At the SOGGA level, Co3Ir4 in I4/mmm, tetragonal shows a N(E) within ~0.2 eV of EF of 1.156 states/eV per atom, a spin polarisation near the Fermi level of -13.28 % and a highest spin moment of any atom of 1.506 Bohr magnetons.
At the PET-OMat-S (machine-learned potential) level, Pb2Mg2SSe3 in P4mm (+1.5% biaxial strain in the (110) plane) shows an atomic volume of 25.9 Å³ per atom.
According to revTPSS, SrPtH4 in Immm has a conduction-band effective mass of 0.28 m0.
At the r²SCAN level, MgHg2Zn2Te5 in C2221, orthorhombic shows an orientationally averaged effective hole mass (harmonic average) of 0.191 m0 and an energy relative to the ordered I-4m2 structure of -0.277 meV atom⁻¹.
According to r²SCAN, V3Zn in Pm-3m has an atomic volume of 13.4 Å³ per atom.
According to vdW-DF2, Rh4Pt6NiRu in P-1, triclinic has a magnetization M of 0.01 μB/atom.
At the r2SCAN-L level, Sc2CuAgTe4 in Ima2 shows a computed bandgap of 0.63 eV.
At the DFT-LDA level, Hf2CrNi in P4/mmm, tetragonal (remark: doubtful: it includes the strain energy of another functional's geometry) shows an E_f of -0.12 eV/atom.
According to GGA-PBEsol, MgPd5Ag2 in I4/mmm, tetragonal has a lowest Γ-point phonon frequency excluding acoustic modes (imaginary reported as negative) of 93.80 cm^-1.
According to r²SCAN, U3Ru2NiAl3 in P-62m (remark: doubtful) has an atomic volume of 18.2 Å³ per atom.
According to rVV10, IAtCl2 in P-1, triclinic has a computed minimum direct band gap of 0.346 eV.
At the DFT-LDA level, SnMoS2Se2 in P-3m1, trigonal shows a N(E) within ~0.2 eV of EF of 0.284 states/eV per atom.
At the BEEF-vdW level, silicon dioxide (SiO2) in P212121, orthorhombic (+2% isotropic strain within the (010) plane) shows an orientationally averaged effective hole mass (harmonic average) of 1.820 m0.
At the SCAN+rVV10 level, S in R-3m shows a N(E) within ~0.2 eV of EF of 1.021 states/eV per atom and an avg. Fermi velocity vF of 3.624 10⁵ m/s.
At the r²SCAN level, MgSc4Al5 in P4/mmm, tetragonal shows an atomic volume of 19.1 Å³ per atom.
According to HSE, Sc2In2P3F3 in C2 (+1.5% uniaxial strain along [010]) has a longest P–neighbour distance in the first coordination sphere of 2.714 Å and an average lateral strain of -0.631 %.
According to B3LYP, K2Zr2O5 in C2/m (on the lattice of K2Ti2O5) has a computed bandgap of 5.89 eV.
At the r²SCAN level, Sc5GaAs6 in P4/mmm, tetragonal shows an E_f of -1.30 eV/atom.
According to rVV10, URh2Pb2 in I4/mmm, tetragonal has a N(E) within ~0.4 eV of EF of 1.257 states/eV per atom and a highest spin moment of any atom of 2.791 Bohr magnetons.
According to HSE, Sr2HfSnO6 in P4/mmm (remark: doubtful: it includes the strain energy of another functional's geometry) has an E_f of -2.91 eV/atom.
According to mTASK, Y2Co6Al3B in P-6m2, hexagonal has a computed bandgap of 0.00 eV.
According to r²SCAN, PbCa3S4 in Cmmm has a computed bandgap of 2.62 eV.
According to r²SCAN, ScNi3Ga2 in P63/mmc, hexagonal has an E_f of -0.56 eV/atom.
At the DFT-LDA level, Pt2Cu3Au3 in P2/m, monoclinic (P2/m ordered phase, 67% dissimilar pairs) (remark: doubtful: it includes the strain energy of another functional's geometry) shows an E_f of -0.04 eV/atom.
According to DFT-LDA, TlFeSe2 in C2/m, monoclinic (uniaxially strained by -1% along [010]) (remark: not the ground state; doubtful) has a N(E) within ~0.2 eV of EF of 0.656 states/eV per atom.
According to MACE-MPA-0 (machine-learned potential), Cd4S2SeTe in P3m1, trigonal (uniaxially strained by -1% along [0001]) has an energy relative to the unstrained structure of 0.494 meV atom⁻¹ and a uniaxial stress (tension positive) of -0.527 GPa.
At the LAK level, Ba2Pb4TiO8 in I4/mmm shows an orientationally averaged effective hole mass (harmonic average) of 0.401 m0 and a median photon energy hν for optical transitions of 4.593 eV.
According to GGA-PBEsol, Pt6HfGe4 in P-6m2 has a bulk modulus K of 177 GPa.
According to mBEEF, W2Ir3Co3 in P-6m2, hexagonal has a N(E) within ~0.2 eV of EF of 0.453 states/eV per atom, a spin polarisation near the Fermi level of 2.34 % and a highest spin moment of any atom of 1.350 Bohr magnetons.
According to r²SCAN, MgTiTe2 in P63/mmc (on the lattice of MgZrTe2) has an average nearest-neighbor distance ⟨dNN⟩ of 2.926 Å and an average nearest-neighbor distance at the 6-coordinate Ti site of 2.911 Å.
At the rVV10 level, C2H4N2NiO4 in P21/c, monoclinic (remark: not the ground state) shows an E_f of -0.77 eV/atom.
According to GGA-PBEsol, B2SbAs in Cm, monoclinic ([100] axis strained by +3%, remaining dimensions unchanged) has a conduction-band effective mass of 0.29 m0.